Q: What does HSE06 hybrid DFT give for monoclinic Ge₂Sb₄SeTe₇ (#6) (under +2.25% shear between [010] and [001])?
A: The calculated minimum direct energy gap is 0.388 eV.

Task: estimate the HSE06 hybrid DFT result for Nb3Ru5Ni4 (Pmmm) (-1% biaxial strain in the (100) plane).
Answer: calculated E_gap 0.00 eV